With PBE, we obtain for Ga5PAs2Sb2 (R3m, #160) (at 3 GPa) a volumetric change of -4.747 %.
With r2SCAN, we obtain for NbWMo (P3m1, #156) (at 2 GPa) a volumetric change of -0.766 %.
Calculations on paraelectric LiNbO3 (R-3c) (at 1.5 GPa) with PBEsol yield a volumetric change of -0.952 %.
With PBE, we obtain for IrCoNiSi6 (I4mm, #107) (at 3 GPa) a volumetric change of -1.783 %.
With PBEsol, we obtain for Au4C3 (R-3m, #166) (at 2.5 GPa) a volumetric change of -1.771 %.
With PBE+D3(BJ), we obtain for Sb4Al2P3As3 (P3m1, #156) (at 3 GPa) a volumetric change of -8.633 %.
With PBEsol, we obtain for SrTi2ZrO6 (P4/mmm, #123) (at 4 GPa) a volumetric change of -1.940 %.
Calculations on Ca2TiMnO6 (P4/mmm, #123) (at 4 GPa) with LDA (remark: not the ground state) yield a volumetric change of -1.829 %.
With PBEsol, we obtain for Pb2SnSe3 (I4/mmm, #139) (at 1 GPa) a volumetric change of -1.746 %.
Calculations on Sr2ZrNbO6 (P4/mmm, #123) (at 4 GPa) with r2SCAN yield a volumetric change of -2.150 %.
With r2SCAN, we obtain for GeSnSTe (P4/mmm, #123) (at 2 GPa) a volumetric change of -3.454 %.
With PBEsol, we obtain for Cu6Ir3Pt (P-6m2, #187) (at 2 GPa) a volumetric change of -0.860 %.
With PBEsol, we obtain for PbTi2SnO6 (P4/mmm, #123) (at 1.5 GPa) a volumetric change of -0.754 %.
Calculations on titanium orthosilicate (TiSiO4) (P-3m1, #164) (at 6 GPa) with r2SCAN yield a volumetric change of -4.594 %.
Calculations on ZnSiN2 (R3m) (at 9 GPa) with PBE+D3(BJ) yield a volumetric change of -4.396 %.
With PBEsol, we obtain for TeMoO6 (P4/mmm, #123) (at 6 GPa) a volumetric change of -2.911 %.